Simulation summary

Q: What does rev-vdW-DF2 give for SiHCl₂* decomposition to SiCl₂* + H* on the Si termination of C49-TiSi₂(021) in the a < c < b cell setting (remark: this method missed its lab check)?
A: The activation energy from the adsorbed reactant is 0.46 eV.

Q: What does rev-vdW-DF2 give for the reaction CH2C* → CHC* + H* on Rh(211) (remark: this method missed its lab check)?
A: The activation energy from the adsorbed reactant is 0.27 eV.

Task: estimate the RPBE//rev-vdW-DF2 result for MoO₂Br₂* → MoOBr₂* + O* on Mo(110) precovered with 7.1 NH/nm² (lateral cell area: 1.12 nm²) (remark: the layer rearranges into a higher form than its reference, and a lower one may exist; the layer has a lower arrangement that the search missed; the search may have missed a lower arrangement of the layer).
Answer: activation energy from the adsorbed reactant 0.54 eV

Task: estimate the RPBE//rev-vdW-DF2 result for the reaction CHCHN* → CCHN* + H* on Al/Ni-terminated NiAl(110).
Answer: activation energy from the adsorbed reactant 1.10 eV

Task: estimate the rev-vdW-DF2 result for the reaction Ir(EtCp)(cod)* → Ir(cyclo[C(CHCH3)CHCHCHCH])(cod)* + H* on Ir(111) precovered with 5.0 O per nm² (1.61 nm² cell, cod: 1,5-cyclooctadiene) (remark: this method missed its lab check on clean surfaces' barriers).
Answer: activation energy from the adsorbed reactant 0.95 eV and ΔΔE_TS (covered − clean, each vs. gas phase) 0.23 eV

Task: estimate the RPBE//rev-vdW-DF2 result for CO₂* → CO* + O* on Al/Sc-terminated Al₃Sc(111).
Answer: activation energy from the adsorbed reactant 0.06 eV and transition-state energy relative to the gas-phase reactant -0.13 eV

Task: estimate the RPBE//rev-vdW-DF2 result for the surface reaction MoO(OH)Br₂(ads) → MoOBr₂(ads) + OH(ads) on Mo/N-terminated β-Mo₂N(001).
Answer: activation energy from the adsorbed reactant 0.94 eV

Q: What does rev-vdW-DF2 give for AlClI_ads → AlI_ads + Cl_ads on aluminum-terminated Al₃Ta(110) (remark: this method missed its lab check)?
A: The activation energy from the adsorbed reactant is 0.49 eV.